{"compound": "bond scission in Mo(OH)Cl4* yielding MoOCl4* + H* on hexagonal MoSi2(10-11) terminated by Si atoms", "method": "harmonic transition-state theory on rev-vdW-DF2", "remark": "this method missed its lab check on barriers; the surface itself rearranges", "log10 k_fwd (s⁻¹) at 200 °C": 5.4, "log10 k_fwd (s⁻¹) at 300 °C": 6.8, "log10 k_fwd (s⁻¹) at 400 °C": 7.8, "log10 of the reverse rate coefficient in s⁻¹ per surface site at 300 °C, for unit coverages of the reacting species": 1.9}
{"compound": "cubic Al3Sc (scandium trialuminide)", "space_group": "Pm-3m, No. 221", "system": "substitutional Cu on the Al sublattice at an anti-phase boundary on (111), R = 1/2[1-10]", "method": "r²SCAN (VASP)", "remark": "not checked against measurements", "ΔE_seg (site adjacent to the fault plane, nearest position, negative = segregation favored) [eV]": 0.260, "segregation energy at the lowest-energy site near the fault (negative = bound) [eV]": 0.135, "change in the fault energy per 1% of sites (of the Al sites, estimated for a dilute random solution) [mJ/m²]": 11.6}
{"compound": "orthorhombic TiSi2 (titanium disilicide)", "space_group": "Fddd, No. 70", "system": "freestanding [010]-oriented nanowire, 0.57 nm in diameter,, crystal axes a, b, c in increasing length, each repeating unit containing 15 atoms as Ti5Si10, conduction along the wire length at 300 K", "method": "PBEsol on rescaled r²SCAN geometries", "remark": "not checked against measurements; partly reconstructed from the ideal cut", "ballistic conductance G_b with E_F shifted by -0.2 eV [G₀]": 0.974, "ballistic conductance G_b with E_F shifted by -0.1 eV [G₀]": 0.528, "ballistic conductance G_b with E_F shifted by +0.1 eV [G₀]": 0.446, "ballistic conductance G_b with E_F shifted by +0.2 eV [G₀]": 1.20}
{"compound": "Cl substituting for Si at the coincidence interface of B20 CoSi(001) with Ti-terminated TiN(111)", "system": "1 solute per 1.15 nm², 6:15 surface unit cell match, twist angle 0°, TiN strain 1.5% and -2.4%", "method": "RPBE", "remark": "the same calculation in r2SCAN missed its lab check; an idealized interface, with no sites tried inside the TiN; the interface was relaxed in a higher electronic state; the conductor would break within itself first", "solute-induced change in the work of separation per solute atom in the Rice-Wang model, solute on the CoSi side after fracture (negative = embrittling) [eV]": -2.43}
{"compound": "methanol on the bare InP(110) surface", "system": "molecular adsorption, coverage 0.68 nm⁻²", "method": "r²SCAN+rVV10", "adsorbate net charge from Bader analysis [e]": 0.00, "E_vac(after adsorption) − E_vac(before adsorption) [eV]": -0.39}
{"compound": "indium adatom on free-standing single-layer 1T-HfS2", "method": "hybrid DFT (HSE06)", "favored charge state with the Fermi energy at the gap centre [e]": 1, "stable charge state, max. [e]": 1, "lowest stable charge state [e]": 0.00}
{"compound": "the reaction Si2H6* → 2 SiH3* on Ni-terminated δ-Ni2Si(100) (axes b < a < c)", "method": "RPBE//rev-vdW-DF2", "remark": "an earlier saddle may be higher; it probably has a faster way to split", "transition-state energy relative to the adsorbed reactant [eV]": 0.83, "transition-state level on the energy profile, with the gas-phase reactant as zero [eV]": -1.23}
{"compound": "Ce-alloyed polar Pca2₁ ZrO2 with Ce on 6.25% of cation sites", "system": "ε = +1% (biaxial), (001) film, Zr30Ce2O64 SQS supercell, uniform P reversal, oxygen moving across the cation planes via a Pbcm structure", "method": "r²SCAN+rVV10", "average anion displacement during polarization switching, measured against the cations [Å]": 0.735, "Z* of an anion averaged over its travel [e]": -2.06}